DFT results

Ni4Mg3P4 [C2/m] was studied in SOGGA, where its density of states within about 0.4 eV of the Fermi energy equals 0.423 states/eV per atom. NiRhY4 [C2/c] was studied in DFT-PBEsol, where its ΔEf equals -0.4 eV atom⁻¹. A neutral vacancy on the Pt sublattice in PdPt2F9 [P321] (36-atom simulation cell, with respect to the elemental phases) was studied in optB88-vdW (remark: doubtful: it includes the strain energy of another functional's geometry), where its E_f equals 1.7 eV. Within HSE06+BSE, Zr3HfO8 [Pm] is found to have a reflectivity at 589 nm of 17.80 % and a n at 589 nm of 2.460.